Simulation summary

- gaseous P(O)H, name: hydridooxophosphorus: binary-encounter-Bethe (BEB) theory on Hartree-Fock orbitals with an ωB97M-V threshold (remark: not checked against measurements) electron-impact ionization rate constant (Maxwellian EEDF, T_e = 2 eV) 1.1e-16 m³/s, electron-impact ionization rate constant (Maxwellian EEDF, T_e = 3 eV) 8.8e-16 m³/s, electron-impact ionization rate constant (Maxwellian EEDF, T_e = 5 eV) 5.9e-15 m³/s, electron-impact ionization rate constant (Maxwellian EEDF, T_e = 10 eV) 3.2e-14 m³/s
- gaseous Cu(hfac)(vtms), name: (hexafluoroacetylacetonato)(vinyltrimethylsilane)copper: binary-encounter-Bethe (BEB) theory on Hartree-Fock orbitals with an ωB97M-V threshold (remark: not checked against measurements; its ionization threshold is unsure; Hartree-Fock's electronic state may differ from DFT's) electron-impact ionization rate constant (Maxwellian EEDF, T_e = 2 eV) 3.7e-16 m³/s, electron-impact ionization rate constant (Maxwellian EEDF, T_e = 3 eV) 3.3e-15 m³/s, electron-impact ionization rate constant (Maxwellian EEDF, T_e = 5 eV) 2.5e-14 m³/s, electron-impact ionization rate constant (Maxwellian EEDF, T_e = 10 eV) 1.6e-13 m³/s